single gas-phase pair of neutral Zn and Se atoms, lowest-energy electronic solution found, classical scattering integral over the repulsive part of the pair potential, Se impact on Zn at rest, energy as E_lab | scalar-relativistic r2SCAN (remark: not checked against measurements) | nuclear stopping cross section (at 221 eV) 401 eV Å² | nuclear stopping cross section (at 662 eV) 767 eV Å² | nuclear stopping cross section (at 2208 eV) 1450 eV Å² | nuclear stopping cross section (at 6624 eV) 2230 eV Å²